Simulation summary

r²SCAN with HSE06's shift predicts that a-As38Ge31Se31 (remark: a learned potential made the glass; this method failed a lab check: Tauc gap, between like materials) has a calculated E_Tauc of 0.830 eV. r²SCAN with HSE06's shift predicts that a-TiO2-GeO2-Ta2O5 (molar ratio 51.4:36.9:11.7) (remark: a learned potential made the glass) has a calculated E_Tauc of 4.432 eV and a refractive index at 633 nm of 2.048. r²SCAN with HSE06's shift predicts that a-Al2O3-CaO (molar ratio 42.9:57.1) (remark: a learned potential made the glass) has a calculated E_Tauc of 5.390 eV and a refractive index at 633 nm of 1.685. r²SCAN with HSE06's shift gives amorphous Bi54Ti27Zn19 oxide (remark: a learned potential made the glass) a calculated E_Tauc of 3.484 eV and a refractive index at 633 nm of 2.397. r²SCAN with HSE06's shift gives a-Al2O3-BaO-HfO2 (molar ratio 57.5:31.5:11) (remark: a learned potential made the glass) a calculated E_Tauc of 5.722 eV and a refractive index at 633 nm of 1.712. r²SCAN with HSE06's shift gives amorphous TiO2/SiO2-doped HfO2 (12 mol% TiO2 and 11 mol% SiO2) (remark: a learned potential made the glass) a calculated E_Tauc of 4.463 eV and a refractive index at 633 nm of 2.057. r²SCAN with HSE06's shift gives a-Al2O3-SiO2 (molar ratio 46:54) (remark: a learned potential made the glass) a calculated E_Tauc of 6.090 eV and a refractive index at 633 nm of 1.607. r²SCAN with HSE06's shift gives a-Se44Ge33As23 (remark: a learned potential made the glass; this method failed a lab check: Tauc gap, between like materials) a calculated E_Tauc of 1.025 eV.